Simulation summary

V4ZnInN2 (space group P-6m2) was studied in DFT-r2SCAN, where its resistivity from phonons at 300 K (in the basal plane) equals 34.40 μΩ cm, its resistivity from phonons at 300 K (along c) equals 69.99 μΩ cm, its electron-phonon coupling constant λ equals 0.522 and its electrons' mean free path at 300 K equals 2.883 nm.
Within DFT-HSE06, CsIF6 (space group R-3) is found to have a calculated band gap of 5.1 eV.
Ag2NiGeS4 (space group I-4) was studied in AM05, where its calculated band gap equals 0.0 eV.
Rb3TlCl4 (space group I4/mmm) (+3% biaxial strain in the (100) plane, other dimensions held) was studied in DFT-r2SCAN, where its mean distance to the nearest neighbour equals 3.282 Å, its shortest distance from Tl to its first shell of neighbours equals 3.281 Å and its longest distance from Tl to its first shell of neighbours equals 3.380 Å.